Computed values

Calculations on MoCuSe3Te (No. 6) with rev-vdW-DF2 yield a ⟨d_NN⟩ (Cu site, 6-fold coordination) of 2.546 Å.
With r2SCAN meta-GGA, we obtain for Cu3SbTe4 (No. 12) a ⟨d_NN⟩ (Cu site, 6-fold coordination) of 2.863 Å.
Calculations on CuClI (P21/m) with rev-vdW-DF2 yield a ⟨d_NN⟩ (Cu site, 6-fold coordination) of 2.620 Å.
Calculations on Cu2Sn3GeTe6 (C2/m) with r2SCAN meta-GGA yield a ⟨d_NN⟩ (Cu site, 6-fold coordination) of 2.853 Å.
With GGA-PBEsol, we obtain for CuGeF4 (No. 15) a ⟨d_NN⟩ (Cu site, 6-fold coordination) of 2.069 Å.
Calculations on Pb2CuWO6 (C2/m) with r2SCAN meta-GGA yield a ⟨d_NN⟩ (Cu site, 6-fold coordination) of 2.119 Å.